First-principles data

According to r2SCAN, Mg4GaSi3 [Pmm2] has a wavelength of the reflectance dip of 730 nm and a R_min at the reflectivity dip of 37 %.